{"compound": "deprotonation of C3H8NO3⁺ to C3H7NO3 and H⁺ in aqueous solution", "system": "ligand, in any protonation state: L-serinate", "method": "LC-ωPBE-D3(BJ)/SMD//B3LYP-D4 with no outer waters and a literature proton hydration energy", "remark": "the same calculation in ωB97M-V/SMD missed its lab check; the method's mean absolute error on like measurements is 3.8 log units", "acid dissociation exponent at 25 °C": 2.4}
{"compound": "CuAu-ordered Ga0.5Al0.5As", "space_group": "P-4m2, #115", "system": "Rh substitutional on Ga, chemically ordered alloy, elemental reservoirs (Δμi = 0 for all species)", "method": "HSE06 hybrid DFT", "remark": "a hybrid suits this metal reservoir poorly; not checked against measurements", "formation energy with the Fermi level at midgap [eV]": 1.76, "favored charge state for the Fermi level at the gap center [e]": -1, "formation energy (charge +2, Fermi level at VBM) [eV]": 1.36, "formation energy (charge +1, Fermi level at VBM) [eV]": 1.42, "formation energy (charge 0, Fermi level at VBM) [eV]": 1.87, "formation energy (charge -1, Fermi level at VBM) [eV]": 2.68}
{"compound": "bare (0001)-oriented Ru", "system": "band of the B-Cl stretch of Cl bonded to B and Ru (mixed with the Ru-B stretch of B bonded to two Cl and three Ru; one mode per cell) at the reacting site after the step BCl3 → BCl2* + Cl*, slab model with a cell area of 1.0 nm²", "method": "r2SCAN+rVV10", "remark": "such values missed their lab check in r2SCAN+rVV10; the product may have lower forms", "vibrational frequency in the harmonic approximation [cm-1]": 590}
{"compound": "GaN", "system": "N interstitial next to a N interstitial, charge +2, Cs symmetry, local vibrational mode: the highest of 8 found about its light atoms, shared by the defect's N and N", "method": "r2SCAN meta-GGA", "remark": "the defect has a further local mode, which wasn't calculated", "harmonic wavenumber shift Δν for double ¹⁵N-for-¹⁴N substitution of the defect's two nitrogen atoms [cm-1]": -44.0, "harmonic isotopic shift on substituting ¹⁵N for ¹⁴N at a site 1.34 Å from the defect's N [cm-1]": -2.2}